First-principles data

PBEsol gives a 2D sheet of Sb5Sc3Te12 (remark: doubtful: it includes the strain energy of another functional's geometry) an energy of mixing from Sc2Te3 and Sb2Te3 as such sheets of -6.568 meV/atom.